Simulation summary

1. Ca2NiRuGe2 in P-4m2: r²SCAN optical reflectivity R at 450 nm 40 %, optical reflectivity R at 550 nm 45 %, optical reflectivity R at 633 nm 50 %, optical reflectivity R at 650 nm 51 %
2. ZnPdNiHf in I-4m2, no. 119: r²SCAN ε2 at 3 eV excluding the intraband (Drude) term 16, ε2 at 5 eV excluding the intraband (Drude) term 11
3. K3MnBr5 in I4/mcm: r2SCAN+U+rVV10 shifted to the HSE06 gap n(E ⊥ c) at 589 nm 1.75, refractive index at 589 nm for light polarized along c 1.77
4. CuCmO2 in R-3m, no. 166: r²SCAN formation energy per atom -2.35 eV/atom